r2SCAN0 predicts that neutral O at an interstitial site (O_i) in ordered GaP0.375As0.625 [R3m] (periodic cell with 48 atoms) has a calculated maximum bandgap in the neighbourhood of the Fermi energy of 2.512 eV and a calculated HOMO-LUMO energy gap ΔEHL of 2.512 eV.
r2SCAN+SOC predicts that AuAg2 [Immm] has an electronic density of states near the Fermi level (within about 0.4 eV) of 0.266 states/eV per atom.
PBEsol+U predicts that HfZrMo4O16 [Pm] (remark: doubtful: it includes the strain energy of another functional's geometry) has an E_mix (ref. ZrMo2O8 and HfMo2O8, both Pmn21) of 0.067 meV/atom.
GGA-PBEsol predicts that TiTaWRu [P4mm] has a lowest q = 0 optical phonon frequency ν_opt (minus sign if imaginary) of 124.9 cm-1.
GGA-PBEsol gives TiCu2Al [P63/mmc] a ΔEf of -0.3 eV/atom.
PET-MAD-S 1.6 (machine-learned potential) predicts that a Ge dopant on a N site (Ge_N) in CuN2P [I-42d] (substitution level 1/16) has a substitutional energy of 4.1 eV.
r2SCAN+SOC predicts that Ga2InPd8 [Immm] (remark: doubtful: it includes the strain energy of another functional's geometry) has a ΔEf of -0.5 eV/atom.
r²SCAN gives Pb substituting for Si in Ti3C2Si [P63/mmc] (1 in 8) a unit cell dimension a of 3.084 Å, a cell length c of 17.84 Å, a mean dopant–neighbour distance over the 6 closest atoms of 2.821 Å and a ΔV_atom/V_atom of 1.754 %.
GGA-PBEsol predicts that a neutral Ir monovacancy (V_Ir) in Al2Fe2Ir2TiZr [P-4m2] (32-atom supercell, elemental reference states) has a formation energy E_f of 3.1 eV.
GGA-PBEsol gives the (010) surface of SiS2 [Pna21] (11.6 Å film) an electron affinity of 4.1 eV.
rev-vdW-DF2 gives a Na dopant on a Si site (Na_Si) in orthorhombic PtSi (substitution level 1/16) (remark: doubtful: it includes the strain energy of another functional's geometry) a substitutional energy of 0.7 eV.
HSE gives a neutral Ge monovacancy (V_Ge) in Ge2Mg2Rh3 [R-3m] (periodic cell with 28 atoms) an electronic density of states near the Fermi level (within about 0.4 eV) of 0.349 states/eV per atom.
HSE gives a neutral Zn monovacancy (V_Zn) (next to 2 S and 2 Se) in Cd3S4Se2Zn3 [P-4m2] (periodic cell with 24 atoms) (remark: doubtful: the moment doesn't fit the electron count, so bands are partly filled on this k-mesh) a calculated maximum bandgap in the neighbourhood of the Fermi energy of 1.556 eV, a calculated HOMO-LUMO energy gap ΔEHL of 0.000 eV, a total spin magnetic moment of the cell of 1 Bohr magnetons and a maximum local spin moment of 0.365 Bohr magnetons.
r²SCAN gives a P dopant on a N site (P_N) in Al2GeN4Zn [I-42m] (substitution level 1/20) a unit cell dimension a of 4.512 Å, a cell length c of 8.822 Å, a mean dopant–neighbour distance over the 4 closest atoms of 2.206 Å and a ΔV_atom/V_atom of 3.398 %.
HSE gives the (11-20) facet of ordered InP0.8As0.2 [R-3m] (5.8 Å thick) (remark: doubtful: it includes the strain energy of another functional's geometry) a surface energy γ of 0.8 J/m^2.
HSE gives Ge substituting for Al (site 1 of 3) in TiAl5 [C2/m] (1 in 30) a substitutional energy of 0.2 eV.